Simulation summary

PBEsol ΔSCF on r2SCAN+rVV10 geometries run on bare Ir(111), surface Ir atom (bonded to 9 Ir, and to O of the adsorbate; 0.1 Å above the adsorbate-free surface's top heavy atom; one of 4 alike) beside the adsorbed product of the step MoO2Cl2 → MoOCl2* + O*, coverage 0.98 per nm² (remark: its lab check passed, but had no case like this; the product may have lower forms) finished: BE(Ir 4f7/2) relative to the Fermi edge with single-line experimental calibration = 60.59 eV, binding energy offset of the iridium 4f7/2 photoemission peak from the substrate's own peak = -0.21 eV